{"compound": "Si3C2Ge", "space_group": "P3m1", "system": "at 6 GPa", "method": "GFN1-xTB (tight binding)", "DOS within ~0.4 eV of E_F [states/eV per atom]": 0.135}
{"compound": "NbFe6Sn6", "space_group": "P6/mmm", "method": "vdW-DF-cx", "DOS within ~0.4 eV of E_F [states/eV per atom]": 0.799, "spin polarization near the Fermi level [%]": -41.30, "maximum local spin moment [μB]": 2.182}
{"compound": "MnFe2Pd4Ni5", "space_group": "P4mm", "method": "DFT-PBEsol", "DOS within ~0.4 eV of E_F [states/eV per atom]": 0.847, "spin polarization near the Fermi level [%]": -42.13, "maximum local spin moment [μB]": 3.495}
{"compound": "lead zirconium ruthenium oxide Pb3ZrRu2O9", "space_group": "Cmmm, No. 65", "method": "DFT-PBEsol", "DOS within ~0.4 eV of E_F [states/eV per atom]": 0.389, "spin polarization near the Fermi level [%]": -23.51, "maximum local spin moment [μB]": 1.210}
{"compound": "iron chloride FeCl2", "space_group": "C2/m, No. 12", "method": "DFT (LDA)", "remark": "not the ground state; doubtful", "DOS within ~0.4 eV of E_F [states/eV per atom]": 1.085}
{"compound": "tin zinc oxide SnZnO2", "space_group": "P4mm, No. 99", "system": "at 1.5 GPa", "method": "DFT-PBEsol", "DOS within ~0.4 eV of E_F [states/eV per atom]": 0.138}
{"compound": "tantalum vanadium oxide TaVO5", "space_group": "Cmmm, No. 65", "system": "at 1.5 GPa", "method": "DFT-r2SCAN", "DOS within ~0.4 eV of E_F [states/eV per atom]": 0.105}
{"compound": "intermetallic Fe3CoPt4Ni4", "space_group": "Pmm2, No. 25", "system": "+1% uniaxial strain along [100]", "method": "DFT-PBEsol", "DOS within ~0.4 eV of E_F [states/eV per atom]": 0.904, "spin polarization near the Fermi level [%]": -52.20, "maximum local spin moment [μB]": 3.058}
{"compound": "magnesium rhodium phosphide MgRh6P4", "space_group": "P-6m2, No. 187", "method": "DFT-r2SCAN", "DOS within ~0.4 eV of E_F [states/eV per atom]": 0.425}
{"compound": "NiTi", "space_group": "I4/mmm", "method": "DFT-PBEsol", "DOS within ~0.4 eV of E_F [states/eV per atom]": 1.194, "spin polarization near the Fermi level [%]": -0.43, "maximum local spin moment [μB]": 0.079, "total energy with respect to the P21/m structure [meV atom⁻¹]": 36.53}
{"compound": "cubic VPbO3", "system": "spins alternating (110) planes", "method": "DFT-PBE", "DOS within ~0.4 eV of E_F [states/eV per atom]": 0.383, "maximum local spin moment [μB]": 0.392}
{"compound": "ordered Hf0.5Zr0.5VO4", "space_group": "P422, No. 89", "method": "DFT-PBEsol", "DOS within ~0.4 eV of E_F [states/eV per atom]": 0.297, "spin polarization near the Fermi level [%]": 96.66, "maximum local spin moment [μB]": 0.950}